Computed values

binary-encounter-Bethe (BEB) theory on Hartree-Fock orbitals with an ωB97M-V threshold run on gaseous OsBr3, name: osmium tribromide (remark: not checked against measurements) finished: total electron-impact ionization cross section at 10 eV = 0.0650 Å²